DFT results

According to r²SCAN, the (31-1) surface of Na2Zn3F8 (space group C2/m) has an E$_{surf}$ of 0.42 J m-2.
According to DD-r2SCANH with spin-orbit coupling, tetragonal Cu$_{2}$InGaS$_{4}$ (copper indium gallium sulfide) (space group I-42m) has an excess of the smallest direct bandgap over the fundamental bandgap at the DD-r2SCANH level of 0.00 eV.
At the r²SCAN level, orthorhombic NdSbSe(0 1 1) surface (space group Pnma) shows a work function of 3.71 eV.
According to r2SCAN+rVV10, TlBF4 (space group Pnma) has a calculated bandgap energy of 5.97 eV.
According to r²SCAN, orthorhombic Tl$_{2}$Ni$_{3}$S$_{4}$ (thallium nickel sulfide) (space group Fmmm) has a net spin moment of 0.00 μB/atom.
At the the study of doping limits (r2SCAN, against HSE06's band edges) level, monoclinic Cu$_{2}$CdSiSe$_{2}$S$_{2}$ (space group C2) shows an n-type dopability limit below the conduction-band minimum (CBM) of 0.92 eV, an E$_{F}$ − E$_{V}$ at the p-type doping limit of 0.12 eV and a higher of the two doping limits, each measured into the gap from its band edge of 0.92 eV.
According to r2SCAN+rVV10, averaged at 300 K, monoclinic AgZnGaTe$_{3}$ (silver zinc gallium telluride) (space group Cm) has an average hole effective mass of 0.46 mₑ.
At the r²SCAN level, N in an interstitial position ($\mathrm{N_{i}}$) in orthorhombic divanadium carbide (space group Pbcn) shows a N–host binding energy for a single guest atom of 2.03 eV, a V(host + one N atom) − V(host) of 3.4 Å³ and a change in total magnetization of the cell upon insertion of one N atom of 0.00 μ_B.
According to HSE, orthorhombic Zn$_{2}$GaO$_{2}$N (space group Cmc2$_{1}$) has a calculated bandgap energy of 2.64 eV.
At the r²SCAN level, the (1 0 0) surface of tetragonal Li$_{2}$SrCoO$_{4}$ (lithium strontium cobalt oxide) (space group I-42m) shows an E$_{surf}$ of 0.97 J m-2.
At the r2SCAN+U level, triclinic Ca$_{8}$La$_{8}$CuCo$_{7}$Nb$_{8}$O$_{48}$ (space group P1) shows a calculated density of 5.72 g/cm3 and a decomposition energy ΔE$_{d}$ (compound minus competing phases) of 7 meV per atom.
According to r2SCAN+rVV10, against HSE06's band edges, Fe in an interstitial position ($\mathrm{Fe_{i}}$) in cubic La-Cu-Bi compound La$_{3}$Cu$_{3}$Bi$_{4}$ (space group I-43d) has a donor level below the CBM of 0.28 eV, an acceptor energy level E$_{A}$ measured from the top of the valence band of 0.53 eV and a distance of the deepest charge transition level from the closer band edge of 0.25 eV.